DFT results

compound  theory  remark  result
ZnO, doped with 10^20 cm⁻³ Li, grown at 1300 °C with anion share 1 and 10^−0.3 bar of hydrogen, annealed at 430 °C  VASP (PBEsol)  hydrogen from H2 or its compound with the anion, whichever gives it the lower chemical potential  E_F (T = 300 K) 0.0654 eV; acceptor ionization energy 0.234 eV; log10 of the solubility limit in cm⁻³ 21.48; chemical-potential supersaturation -0.877 eV
magnesium-doped c-GaN grown at 1350 °C (anion share 1) with a doping level of 10^17.85 cm⁻³  Ours   (r2SCAN)  -  E_F (T = 300 K) 0.143 eV
GeO2, doped with 10^19.8 cm⁻³ Al and 10^17.8 cm⁻³ Si, grown at 950 °C with anion share 1  Ours   (r2SCAN)  -  E_F (T = 300 K) 0.0182 eV; acceptor ionization energy 0.112 eV; log10(compensating charge concentration [cm^-3]) 13.1; log10 of the solubility limit in cm⁻³ 20.38; chemical-potential supersaturation -0.185 eV